Pt substituting for Au in Sr8RhAu2 in C2/m (1 in 6) was studied in DFT (r2SCAN), where its substitution energy E_sub equals -0.34 eV.
Te substituting for Ag in Ag2HgSnSe4 in Pmn21 (1 in 8) was studied in DFT (LDA) (remark: doubtful: it includes the strain energy of another functional's geometry), where its substitution energy E_sub equals 1.45 eV.
Within DFT-PBEsol, a tantalum dopant on a niobium site in Ir3 Nb1 Y2 in P63/mmc (1 out of 6) is found to have a substitution energy E_sub of -0.22 eV.
Within PBEsol+D3, a silicon dopant on a gallium site in Al3 As2 Ga1 Sb2 in P-4m2 (1 out of 4) (remark: doubtful: it includes the strain energy of another functional's geometry) is found to have a substitution energy E_sub of 1.31 eV.
Within DFT (r2SCAN), a lutetium dopant on an yttrium site (14-fold site) in La2 O1 Y2 in P4/mmm (1 out of 12) is found to have a substitution energy E_sub of 0.00 eV.
Within DFT-PBEsol, an aluminum dopant on a germanium site in Ba1 Ge2 Rh3 in P6/mmm (1 out of 12) is found to have a substitution energy E_sub of 0.05 eV.
A ruthenium dopant on a niobium site in M-YNbO4 (1 out of 4) was studied in hybrid DFT (HSE06) (remark: doubtful: it includes the strain energy of another functional's geometry), where its substitution energy E_sub equals 7.84 eV.
Cd substituting for Ga in Cr3GaN in R-3m (1 in 7) was studied in DFT (r2SCAN), where its substitution energy E_sub equals 1.39 eV.